Calculated properties

crystal; symmetry; case; method; calculated bandgap energy [eV]
Ca2SiF8; No. 12; fixed Sr2SiF8 cell; PBEsol; 6.70